[PBEsol+DMFT] WMo2 (Fmmm, no. 69), in the unit cell of NbMo2: theoretical Eg = 0.00 eV
[BLYP] Zr2GaP (R-3m): minimum optical phonon frequency ω_min at the Γ point (imaginary modes negative) = 137.8 1/cm